{"compound": "Fe₂RhAu", "space_group": "P4/mmm, no. 123", "method": "r2SCAN", "lattice constant a [Å]": 3.885, "lattice constant c [Å]": 3.723}